Calculated properties

According to r2SCAN + SOC, monoclinic AgGe₂As₃ [Cc] (remark: The undoped crystal's own electrons and holes change the coefficient by 10 μV/K or more up to 10²⁰ per cm³ at 300 K, up to 10²⁰ at 600 K and up to 10²¹ at 900 K, and the second set's often at heavier doping and lower temperature too. Those values, of which some even have their sign reversed, hang on the overlap, and on giving electrons and holes the same relaxation time. r2SCAN can close a real gap. HSE06 gives these bands no gap) has a Seebeck coefficient S of the undoped material at room temperature of 17 uV/K, a Seebeck coefficient S of the undoped material at 600 K of 8 uV/K and a Seebeck coefficient S of the undoped material at 900 K of -12 uV/K.
According to r2SCAN+U and HSE06, tetragonal VCa₂O₄ [I4̄2d] has a C11 of 111 GPa, a C12 of 63.7 GPa, a C13 of 57.9 GPa, a C33 of 137 GPa, a C44 of 39.5 GPa and a C66 of 25.6 GPa.
At the r2SCAN+U level, triclinic Cr₃Ti₄P₆O₂₄ [P1̄] shows a calculated bandgap of 1.6 eV.
At the r²SCAN level, Nd2As4O9 [P-1] shows a Nd rms displacement from equilibrium along a, ⟨u_a²⟩^(1/2), at 298 K of 0.079 Å, a root-mean-square displacement of neodymium atoms along b at 298 K of 0.073 Å, a u_rms,∥c(Nd, 298 K) of 0.106 Å, an As rms displacement from equilibrium along a, ⟨u_a²⟩^(1/2), at 298 K of 0.126 Å, a root-mean-square displacement of arsenic atoms along b at 298 K of 0.097 Å and a u_rms,∥c(As, 298 K) of 0.097 Å.
At the r²SCAN level, monoclinic InNaP₂O₇ [P2₁/c] shows an ε∞ of 2.61, an ε_ion of 4.67, a real part of the refractive index of 1.62, a birefringence of 0.025, a below-bandgap Fresnel reflectance of 0.055 and an electronic polarizability volume of 11.7 Å³ per formula unit.
According to r2SCAN + SOC, valence-band holes in orthorhombic gallium trifluoride (GaF₃) [Cmcm] (remark: The holes are so heavy that they may hop rather than move in bands, which the calculation assumes) has a max. power factor/τ (T = 300 K) of 6.7 ×10¹⁰ W/(m K² s), a max. power factor/τ (T = 600 K) of 8.6 ×10¹⁰ W/(m K² s) and a max. power factor/τ (T = 900 K) of 9.4 ×10¹⁰ W/(m K² s).
According to r²SCAN, tetragonal ZnLi₆O₄ [P4₂/nmc] has an average on-site force constant of Li of 94 N/m, an average on-site force constant of Zn of 186 N/m and an average on-site force constant of O of 167 N/m.
According to r2SCAN + SOC, monoclinic Ga₂Sr₃As₄ [C2/c] has a Seebeck coefficient S (undoped, DOS scattering, 600 K) of 543 uV/K and a Seebeck coefficient S (undoped, DOS scattering, 900 K) of 441 uV/K.
According to HSE06 + SOC, electrons as charge carriers in trigonal HgAs₂O₆ [P3̄1m] has a max. power factor/τ (T = 300 K) of 2.0 ×10¹⁰ W/(m K² s), a max. power factor/τ (T = 600 K) of 5.7 ×10¹⁰ W/(m K² s) and a max. power factor/τ (T = 900 K) of 10 ×10¹⁰ W/(m K² s).
According to HSE06 + SOC, orthorhombic CdSr₂As₂ [Cmc2₁] has an intrinsic σ/τ at 600 K of 2.6e-05 ×10¹⁸ per Ω m s and an intrinsic σ/τ at 900 K of 0.0024 ×10¹⁸ per Ω m s.
According to r2SCAN + SOC, cubic La₄Ge₃ [I4̄3d] (remark: The undoped crystal's own electrons and holes change the coefficient by 10 μV/K or more up to 10¹⁹ per cm³ at 300 K, up to 10²⁰ at 600 K and up to 10²⁰ at 900 K, and the second set's often at heavier doping and lower temperature too. Those values, of which some even have their sign reversed, hang on the overlap, and on giving electrons and holes the same relaxation time. r2SCAN can close a real gap. HSE06 gives these bands no gap) has a Seebeck coefficient S (undoped, DOS scattering, 300 K) of 52 uV/K, a Seebeck coefficient S (undoped, DOS scattering, 600 K) of 51 uV/K and a Seebeck coefficient S (undoped, DOS scattering, 900 K) of 40 uV/K.
According to r²SCAN, tetragonal Gd₂VO₈As [I4̄m2] (calculated at 600 K) has a κL,a of 3.9 W m⁻¹ K⁻¹, a phonon thermal conductivity along b of 3.9 W m⁻¹ K⁻¹ and a κL,c of 4.8 W m⁻¹ K⁻¹.